rSCAN predicts that LaLiNaCsI6 (space group R3) (remark: doubtful: it includes the strain energy of another functional's geometry) has a formation energy of -1.74 eV per atom.

r²SCAN predicts that YCuSnSe2S (space group Cc) (-1.2% biaxial strain in the (100) plane) (remark: without LO-TO splitting) has a highest zone-center phonon frequency of 273 cm⁻¹.

GGA-PBEsol gives HgZnAg8Sr2 (space group P-6m2) a density of states within about 0.4 eV of the Fermi level of 0.377 states/eV per atom.

BEEF-vdW predicts that HgCd2S2Te (space group P3m1) has a shear modulus (Hill average) of 12.88 GPa, a Young's modulus (Hill average) of 34.90 GPa, an elastic constant C11 of 60.56 GPa, an elastic constant C12 of 30.48 GPa, an elastic constant C13 of 27.15 GPa and an elastic constant C33 of 69.44 GPa.

GGA-PBEsol gives CsClF6 (space group R-3m) (+2% uniaxial strain along [11-20], other dimensions held) a lowest optical phonon at the zone centre (negative if imaginary) of 31.00 cm⁻¹, a mean electronic relative permittivity of 2.297 and a long-wavelength refractive index (mean over directions) of 1.516.

BEEF-vdW predicts that InGaSTe (space group P-3m1) has a formation energy of -0.38 eV per atom.

r²SCAN gives CuAt (space group F-43m) a formation energy of -0.21 eV per atom.

HSE06 gives TiTaSi (space group P4/nmm) a density of states within about 0.2 eV of the Fermi level of 0.401 states/eV per atom.

GGA-PBEsol gives AlScBa2O5 (space group Imma) (remark: doubtful) a hole mass (harmonic mean over directions) of 0.878 m_e.

r²SCAN predicts that BeHgMgS3 (space group Imm2) (-4.5% biaxial strain in the (001) plane) has a volume of 19.7 Å³ per atom.

evGW0@PBEsol gives alpha-gallium oxide a calculated band gap of 4.82 eV. In the lab, Ga2O3 (R-3c) shows a band gap of 5.1 eV (α, corundum).

optPBE-vdW gives InSc2YN4 (space group Pmm2) (+1% biaxial strain in the (010) plane) a volume of 13.0 Å³ per atom.